formula, space group, case, functional, remark, result
BiGeO₆Sb, "P312, trigonal", -, r2SCAN, -, per-axis rms displacement of Bi atoms from equilibrium at 0 K 0.032 Å; per-axis rms displacement of Ge atoms from equilibrium at 0 K 0.034 Å; per-axis rms displacement of Sb atoms from equilibrium at 0 K 0.029 Å; per-axis rms displacement of O atoms from equilibrium at 0 K 0.055 Å
LiNb3O8, Cm, -, r2SCAN, -, largest component of the Pockels tensor 13.2 pm/V; maximum electro-optic figure of merit n³r 126 pm/V; largest electro-optic n³r normalised to the permittivity along the field 3.31 pm/V
ilmenite-type zinc metastannate, -, -, r2SCAN, -, optical dielectric constant 4.26; ionic permittivity 9.52; refractive index 2.06; refractive index anisotropy (Δn) 0.071; electronic zero-frequency reflectivity R(0) 0.120; electronic polarizability 7.08 Å³ per formula unit
Ag6SiO4(SO4), I41/amd, -, r2SCAN, -, root-mean-square displacement of oxygen along the c axis at 298 K 0.122 Å; rms displacement of O perpendicular to c at 298 K 0.115 Å
α-MgPd3, I4/mmm, -, r2SCAN, -, ħω_ph at 50% of cumulative ρ(77 K) 12 meV
vacancy-ordered double perovskite cesium hexachlorotitanate, -, absolute temperature 300 K, r2SCAN+rVV10, -, median mean free path (MFP) of heat-conducting phonons 12 nm; median group velocity of heat-carrying phonons 1.6 km/s; median τ_ph (heat carriers) 7.1 ps
ecandrewsite (zinc metatitanate), -, negative charge carriers (e⁻), PBEsol on HSE06 bands, "At their thermal speed the carriers would travel less than 0.5 nm between collisions, so transport in bands, which the calculation assumes, doesn't hold", drift mobility along the a axis at 300 K 4.0 cm²/(V s); c-axis drift mobility (300 K) 1.6 cm²/(V s)
pyrochlore Y2Hf2O7, Fd-3m, holes, r2SCAN + spin-orbit coupling, -, "Seebeck coefficient (1e+18 cm⁻³ doping, 300 K) 595 μV K⁻¹; Seebeck coefficient (1e+19 cm⁻³ doping, 300 K) 399 μV K⁻¹; Seebeck coefficient (1e+20 cm⁻³ doping, 300 K) 221 μV K⁻¹; Seebeck coefficient (1e+21 cm⁻³ doping, 300 K) 123 μV K⁻¹"